Computed values

formula; space group; system; method; remark; result
TaN; P-62m; Si migration by the interstitial mechanism; PBEsol on r²SCAN geometries; "not checked against measurements; may not be converged with the cell's size; a lower path may be missing"; solution energy at the highest saddle point, relative to bulk Si 9.50 eV
HfB2; P6/mmm; V migration by the interstitial mechanism; DFT-r2SCAN; "not checked against measurements; may not be converged with the cell's size"; solution energy at the highest saddle point, relative to bulk V 12.38 eV